Simulation summary

| compound | space group | functional | clamped-film sensing figure of merit [GV/m] |
|---|---|---|---|
| Zn₃MnS₄ | P3m1 | derived from Berry phases under strain for piezoelectricity (r²SCAN+rVV10, with HSE06's ε∞) | 3.4 |